Calculations on the Ru$_{i}$ defect in baddeleyite-type hafnium oxide (charge -1, spin 1/2, about C1 symmetry, nucleus: Ru with 4 O at 2.04 to 2.28 Å and 5 Hf at 2.59 to 2.76 Å, part of the defect and with the most spin) with DD-PBE0 on HSE06 geometries (remark: not checked against measurements; this charge is never the stable one) yield a ¹⁰¹Ru NQCC (eQV_zz/h) of 206 MHz.
Calculations on the Ru$_{i}$ defect in diamond cubic silicon (space group Fd-3m) (charge +1, spin 1/2, about D2d symmetry, nucleus: Ru with 10 Si at 2.44 to 2.77 Å, part of the defect and with the most spin) with DD-PBE0 on HSE06 geometries (remark: not checked against measurements) yield a ¹⁰¹Ru NQCC (eQV_zz/h) of -67.3 MHz.